{"compound": "SiF3I* on NiSi(010) (Ni/Si termination, cell with b < a < c)", "method": "rev-vdW-DF2", "ΔZPE of adsorption [eV]": 0.01, "net charge of the adsorbed species by Bader analysis [e]": 0.01, "adsorption-induced work function change at a coverage of one adsorbate per 1.16 nm² [eV]": -0.20, "maximum harmonic vibrational wavenumber of the adsorbate [cm^-1]": 948}
{"compound": "CO2(ads) on W(110)", "method": "rev-vdW-DF2", "ΔZPE of adsorption [eV]": -0.02, "net charge of the adsorbed species by Bader analysis [e]": -1.46, "adsorption-induced work function change at a coverage of one adsorbate per 1.14 nm² [eV]": 0.24, "maximum harmonic vibrational wavenumber of the adsorbate [cm^-1]": 1194}
{"compound": "Al(N(CH3)2)2(Me-amd) adsorbed on Al-terminated θ-CuAl2(001)", "system": "Me-amd: N,N'-dimethylacetamidinate", "method": "rev-vdW-DF2", "ΔZPE of adsorption [eV]": 0.06, "net charge of the adsorbed species by Bader analysis [e]": -2.01, "adsorption-induced work function change at a coverage of one adsorbate per 1.83 nm² [eV]": -0.76, "maximum harmonic vibrational wavenumber of the adsorbate [cm^-1]": 3021}
{"compound": "adsorbed SiH3OC(CH3)(CHC(CH3)(O)) on NiSi2(111) with Si termination", "method": "rev-vdW-DF2", "remark": "a lower, chelated state may have been missed", "ΔZPE of adsorption [eV]": 0, "net charge of the adsorbed species by Bader analysis [e]": -1.34, "adsorption-induced work function change at a coverage of one adsorbate per 1.15 nm² [eV]": -0.39, "maximum harmonic vibrational wavenumber of the adsorbate [cm^-1]": 3071}
{"compound": "Al(MeCp)I2 adsorbed on Al/Sc-terminated Al3Sc(111)", "method": "rev-vdW-DF2", "ΔZPE of adsorption [eV]": -0.04, "net charge of the adsorbed species by Bader analysis [e]": -1.02, "adsorption-induced work function change at a coverage of one adsorbate per 1.16 nm² [eV]": -0.19, "maximum harmonic vibrational wavenumber of the adsorbate [cm^-1]": 3128}
{"compound": "Si3H8 on Si-terminated Mo3Si(110)", "method": "rev-vdW-DF2", "ΔZPE of adsorption [eV]": 0, "net charge of the adsorbed species by Bader analysis [e]": -0.48, "adsorption-induced work function change at a coverage of one adsorbate per 1.35 nm² [eV]": -0.01, "maximum harmonic vibrational wavenumber of the adsorbate [cm^-1]": 2120}
{"compound": "CH3Cl adsorbed on Si-terminated tetragonal MoSi2(112)", "method": "rev-vdW-DF2", "ΔZPE of adsorption [eV]": 0.02, "net charge of the adsorbed species by Bader analysis [e]": 0.02, "adsorption-induced work function change at a coverage of one adsorbate per 1.24 nm² [eV]": -0.42, "maximum harmonic vibrational wavenumber of the adsorbate [cm^-1]": 3086}
{"compound": "cyclo[CH2CH2CH2CH2CH2CH2CH2CH2] surface species on ruthenium (0001)", "method": "rev-vdW-DF2", "ΔZPE of adsorption [eV]": -0.08, "net charge of the adsorbed species by Bader analysis [e]": 0.03, "adsorption-induced work function change at a coverage of one adsorbate per 1.02 nm² [eV]": -1.05, "maximum harmonic vibrational wavenumber of the adsorbate [cm^-1]": 2957}
{"compound": "CFCOH(ads) on Rh(211)", "method": "rev-vdW-DF2", "ΔZPE of adsorption [eV]": 0.06, "net charge of the adsorbed species by Bader analysis [e]": -0.35, "adsorption-induced work function change at a coverage of one adsorbate per 1.07 nm² [eV]": 0.13, "maximum harmonic vibrational wavenumber of the adsorbate [cm^-1]": 3536}
{"compound": "Si2H6(ads) on IrSi(011) (b < a < c setting) with outermost Si layer", "method": "rev-vdW-DF2", "remark": "some starts fell apart, so it may be short-lived", "ΔZPE of adsorption [eV]": -0.01, "net charge of the adsorbed species by Bader analysis [e]": 0.03, "adsorption-induced work function change at a coverage of one adsorbate per 1.57 nm² [eV]": -0.36, "maximum harmonic vibrational wavenumber of the adsorbate [cm^-1]": 2170}
{"compound": "AlI(ads) on Mo(110)", "method": "rev-vdW-DF2", "ΔZPE of adsorption [eV]": 0.03, "net charge of the adsorbed species by Bader analysis [e]": 0.03, "adsorption-induced work function change at a coverage of one adsorbate per 1.12 nm² [eV]": -0.39, "maximum harmonic vibrational wavenumber of the adsorbate [cm^-1]": 249}
{"compound": "Al(N(CH3)2)2(Me-amd) adsorbed on Al/Ni-terminated NiAl(110)", "system": "Me-amd: N,N'-dimethylacetamidinate", "method": "rev-vdW-DF2", "ΔZPE of adsorption [eV]": 0.13, "net charge of the adsorbed species by Bader analysis [e]": -0.44, "adsorption-induced work function change at a coverage of one adsorbate per 1.64 nm² [eV]": -1.51, "maximum harmonic vibrational wavenumber of the adsorbate [cm^-1]": 3066}